Calculations on the AgGeSiP3 (0 1 0) surface (Cm) with RPBE yield a RPBE-calculated oxygen adsorption energy ΔE_O* of 0.16 eV, an energy of adsorption of CO (GGA-RPBE) of -0.22 eV and a RPBE adsorption energy of O relative to that of CO of 0.38 eV.

Calculations on Li3Ti2V3O10 (P-1) with HSE06 yield a site magnetic moment (max.) of 1.51 μB, a magnetization of 0.00 T and an energy of the lowest non-ferromagnetic order relative to the ferromagnetic state of -26 meV per magnetic atom.

With G0W0 with spin-orbit coupling, we obtain for Cd2SiTe4 (I-4) a calculated band-gap energy of 1.85 eV.

Calculations on the (110) surface of ZnMn2F6 (P42/mnm) with r2SCAN yield a H2O adsorption energy using the regularized-restored SCAN (r²SCAN) functional of -1.08 eV.